SrTiO3–SrZrO3 perovskite superlattice with (110) orientation, period of 3 + 1 cation planes, relaxed to zero stress / r²SCAN+rVV10 (remark: not checked against measurements) / total energy minus the combined energy of 0.75 SrTiO3 and 0.25 SrZrO3, each in the perovskite structure 80.4 meV per formula unit